## H-covered Ge(111), neutral Bi atom on Ge's site, slab model with a 1.25 nm² lateral cell
HSE06-D3(BJ)//r²SCAN+rVV10 results
remark: r2SCAN+rVV10 missed its lab check
segregation energy to the first (surface) atomic layer, referenced to the eighth layer (negative if favorable): 0.03 eV
layer-8-to-layer-2 segregation energy, negative if favored: 0.14 eV
ΔE_seg from layer 8 to layer 3 (negative values favour segregation): 0.03 eV
energy of the substituent in layer 4 relative to layer 8 (negative if favourable): 0.02 eV
ΔE_seg, L8 → L1 plus desorption of that site's H as ½ H2 (negative if favourable): -1.59 eV